DFT results

HSE06 gives Co substituting for Cu in AgCu4 (C2/m) (1 in 24) a density of states within about 0.4 eV of the Fermi energy of 0.214 states/eV per atom, a degree of spin polarisation around E_F of -1.78 %, a total spin moment m_s of the cell of 1.992 Bohr magnetons and a maximum spin magnetic moment on a single atom of 2.019 Bohr magnetons. r2SCAN gives Y2HfIr3 intermetallic (No. 123) (remark: doubtful) a density of states within about 0.4 eV of the Fermi energy of 0.403 states/eV per atom. r2SCAN predicts that a neutral vacant Cu site in Rh3Cu intermetallic (No. 139) (32-atom host supercell) has a density of states within about 0.4 eV of the Fermi energy of 1.170 states/eV per atom. PBEsol gives neutral antisite Sc on the Zn sublattice in ScZnVO4 (scandium zinc vanadium oxide) (No. 74) (28-atom host supercell) a density of states within about 0.4 eV of the Fermi energy of 0.287 states/eV per atom, a degree of spin polarisation around E_F of 84.96 %, a total spin moment m_s of the cell of 8.986 Bohr magnetons and a maximum spin magnetic moment on a single atom of 1.681 Bohr magnetons.